Computed values

[r²SCAN] aluminum nitride (#186), ordered substitutional alloy with As occupying 1/8 of the N sites, wurtzite, charge-neutral Al₈N₇As supercell, space group P3m1, uniaxial tension along [0001], other stress components relaxed: distance between the Al-N neighbours that the load stretches most (at 0% tensile strain) = 1.962 Å, distance between the Al-N neighbours that the load stretches most (at 1% tensile strain) = 1.976 Å, distance between the Al-N neighbours that the load stretches most (at 2.5% tensile strain) = 2.000 Å, distance between the Al-N neighbours that the load stretches most (at 5% tensile strain) = 2.049 Å, distance between the Al-N neighbours that the load stretches most (at 7.5% tensile strain) = 2.120 Å, distance between the Al-N neighbours that the load stretches most (at 8.8% tensile strain) = 2.172 Å